CuAl₂S₄ (R3m, No. 160)
functional: vdW-DF-cx
ΔE_f: -0.88 eV per atom

HfTiSe₂Te₂ (P2/m, No. 10), nanosheet, layer number N = 1
functional: DFT (LDA)
remark: doubtful: it includes the strain energy of another functional's geometry
ΔE_f: -0.90 eV per atom

potassium tetrafluoroaluminate (KAlF₄) (P4/mbm, No. 127)
functional: PET-MAD-S 1.6 (machine-learned potential)
ΔE_f: -3.67 eV per atom

MgZnO₂ (Cmmm, No. 65)
functional: DFT-PBE
remark: doubtful: it includes the strain energy of another functional's geometry
ΔE_f: -1.90 eV per atom

Y₄HfZr₃O₁₄ (R3̄m, No. 166)
functional: PW91
remark: doubtful: it includes the strain energy of another functional's geometry
ΔE_f: -3.61 eV per atom

In4TeSeS2 (Pm), sheet, 1 layer
functional: r2SCAN+D3(BJ)
ΔE_f: -0.57 eV per atom

YSc3In2N6 (Pmm2)
functional: PET-OMat-S (machine-learned potential)
ΔE_f: -1.15 eV per atom

SrCaZr2Nb4O16 (C2)
functional: MACE-MPA-0 (machine-learned potential)
ΔE_f: -3.04 eV per atom